Simulation summary

orthorhombic RbLuBeS₃ in Cmcm, orthorhombic
functional: r2SCAN shifted to the HSE06 gap
RI at 589 nm (along a): 2.22
refractive index along the b axis at 589 nm: 2.10
n (E ∥ c, λ = 589 nm): 2.22